compound	case	method	remark	EFS^seg (interstitial site in bulk Mo, solute unmoved by the cleavage, negative = binding) [eV]
O at the Σ17 (530)[001] symmetric tilt boundary in bcc Mo	Γ = 1/0.87 atoms/nm²	r2SCAN meta-GGA	not checked against measurements	-4.31